Simulation summary

Within r2SCAN meta-GGA, the orthorhombic Sn6As2P3S (100) surface (Cmmm, no. 65) (another termination) is found to have a work function Φ of 4.3 eV.
The (100) surface of PrPd5Cu2 (I4/mmm) was studied in DFT (PBEsol), where its work function Φ equals 4.4 eV.
the tetragonal Hg2Cd (310) surface (I4/mmm, no. 139) was studied in r2SCAN meta-GGA, where its work function Φ equals 4.1 eV.
the tetragonal CaPd2Si2 (102) surface (I4/mmm, no. 139) was studied in r2SCAN meta-GGA, where its work function Φ equals 3.6 eV.
The (111) surface of Nb12AlSiSb2 (Fm-3) was studied in DFT (PBEsol), where its work function Φ equals 3.8 eV.